DFT results

crystal & case & functional & remark & result \\
\hline
gas-phase reaction ZnCl(NHtBu) → ZnCl(NH2) + Me2C=CH2 & - & CCSD(T)//PBE0-D3(BJ) & not checked against measurements & activation enthalpy at 298 K (one step) 278.3 kJ/mol \\
gaseous SiF3O⁺ & triplet, cation of: trifluorosiloxy radical & ωB97X-D3(BJ) & - & Hirshfeld charge on the Si atom 0.88 e; Hirshfeld charge on the O atom 0.39 e; Hirshfeld charge on each F atom -0.09 e; Hirshfeld spin population on the Si atom 0.05; Hirshfeld spin population on the O atom 1.91; Hirshfeld spin population on each F atom 0.01 \\
amorphous In-Ga-Zn-O (In:Ga:Zn = 4:1:1) & In atom (bonded to 6 O; 3.45 Å from the defect) at interstitial H (charge +1; as a hydroxyl; nearest metals In at 2.4 Å, In at 2.8 Å, In at 2.8 Å, In at 2.9 Å and Ga at 3.0 Å) & HSE06 on r2SCAN geometries & such values missed their lab check, which had only other elements; a learned potential made the glass & quadrupole coupling C_Q of ¹¹⁵In -151 MHz \\
W (110), bare & reaction [S]* + Mo(MeCp)(CO)2(NO) → [S]Mo(MeCp)(CO)(NO)* + CO (Mo(MeCp)(CO)2(NO) = dicarbonyl(methylcyclopentadienyl)(nitrosyl)molybdenum) at a full inhibitor layer of butanethiol (bound by BuSH → C4H9* + S* + ½ H2; 2.7 per nm²), 1.48 nm² supercell, gas pressure 10 Pa & transition-state theory on rev-vdW-DF2//r2SCAN+rVV10 & not checked against measurements; with estimated vibrations & log10 of the net rate per site in s⁻¹, ignoring competing reactions (150 °C) -16.4; log10 of the net rate per site in s⁻¹, ignoring competing reactions (250 °C) -14.3; log10 of the net rate per site in s⁻¹, ignoring competing reactions (350 °C) -12.8 \\
NiSi2(s) formation via Ni(PF3)4(g) + 2 SiH3CH3(g) → NiSi2(s) + 4 PF3(g) + 2 H2(g) + 2 CH4(g) & - & optB88-vdW//rev-vdW-DF2 & this method missed its lab check, putting depositions too far uphill & electronic reaction energy 0.29 eV; reaction free energy with each gas at 1 bar (200 °C) -3.06 eV; reaction free energy with each gas at 1 bar (300 °C) -3.71 eV; reaction free energy with each gas at 1 bar (400 °C) -4.35 eV \\
gas-phase reaction InMe2(NH2) → InMe2 + NH2 & - & CCSD(T)//PBE0-D3(BJ) & not checked against measurements & bond dissociation enthalpy at 298 K 322.1 kJ/mol \\
rhombohedral aluminium fluoride & substitutional Sn impurity at the Al site & r2SCAN with HSE06 band edges & such peaks were too low in GaN; this method missed its lab check on levels & emission peak if radiative (hole capture at charge 0) 4.28 eV \\
reaction IrHF2(g) + e⁻ → IrF2(g) + H⁻(g) & - & PBE0-D3(BJ)//ωB97X-D3(BJ) & not checked against measurements & thermochemical threshold energy at 0 K 2.14 eV \\
a-Si3N4 with 4.3 NH2/nm² and 4.3 NH/nm² & reaction N-H* + BCl3 → N-BCl2* + HCl, 1.16 nm² supercell, gas pressure 10 Pa & transition-state theory on r2SCAN+rVV10 & this method missed its lab check on sticking probabilities; its edge-sharing tetrahedra may be unusually reactive; one patch of a glass that a learned potential made; the slab has a lower form & log10 of the reaction probability per collision (250 °C) 0.0 \\
transition state of the gas-phase oxidative addition Ir(acac) + NH3 → IrH(acac)(NH2) & singlet path; acac: acetylacetonate & ωB97X-D3(BJ) & - & magnitude of the imaginary frequency 1059 cm-1; total Hirshfeld charge on the first reactant's atoms 0.06 e \\
hcp Ru (0001) facet carrying one Si adatom per cell & lateral cell area of 101 Å² & r²SCAN & not checked against measurements & fraction of reflected electrons that keep their in-plane wavevector 0.68; fraction of electrons reflected into another band 0.27 \\
LiF (100) & reaction Li* + F* + HBr(g) → LiBr* + HF(g) at a top Li atom (originally bonded to 5 F), 1.18 nm^2 surface supercell & r2SCAN+rVV10 & not checked against measurements & reaction energy of the ligand's uptake 0.33 eV \\
amorphous In-Ga-Zn-O (In:Ga:Zn = 5:1:6) & O atom (bonded to 4 In; 3.92 Å from the defect) at an O vacancy holding one H (charge -1; as H on metal; the missing O was bonded to 2 In and 2 Zn; nearest metals Zn at 1.9 Å, In at 2.1 Å, In at 2.1 Å, Zn at 2.5 Å and In at 3.2 Å) & r²SCAN & not checked against measurements; a learned potential made the glass; it may ionize in a larger cell; metals trap two of the electrons, and in HSE06 such forms are almost never as stable as charge +1; without the cell's charged background, about 0.2 eV higher per unit of positive charge; with the core hole its sign may differ & initial-state O 1s binding-energy shift (relative to its element's mean in the defect-free film) 0.62 eV; initial-state O 1s binding-energy shift (relative to the same atom without the defect) 0.20 eV \\
the aqueous cleavage of the Si-O bond of Si(CH3)2(OH)-OSiH3 (a cluster model of a low-k organosilicate) by H3PO4 & 3 further explicit waters, etchant at 1 mol/L, direct path with no adduct & ωB97M-V/SMD//B3LYP-D4 & this method missed its lab check; the change with temperature is unreliable & Gibbs energy barrier at 80 °C (largest rise from the reactants or any minimum reached first) 109.8 kJ/mol; log10 of the Eyring rate per bond in s⁻¹ (80 °C, 1 mol/L of etchant) -3.4; Gibbs energy barrier at 160 °C (largest rise from the reactants or any minimum reached first) 127.3 kJ/mol; log10 of the Eyring rate per bond in s⁻¹ (160 °C, 1 mol/L of etchant) -2.4 \\
SiClN(CH3)2 adsorbed on Si-terminated ZrSi2(021) (axes c < a < b) & - & r2SCAN+rVV10//rev-vdW-DF2 & the same calculation in rev-vdW-DF2 missed its lab check & formation energy (against CH4(g), NH3(g), SiH4(g), HCl(g) and H2(g)) -0.31 eV \\
monoclinic (P21/c) ZrO2 with Al on 6.25% of the cation sites, Sc on 6.25% of the cation sites and compensating vacancies on 3.12% of the O sites & stress-free, one quasi-random Zr28Al2Sc2O62 cell & HSE06 on r2SCAN+rVV10 geometries & not checked against measurements; a more distorted form of the stress-free polar phase is lower & energy relative to the polar Pca21 phase -63.1 meV per formula unit \\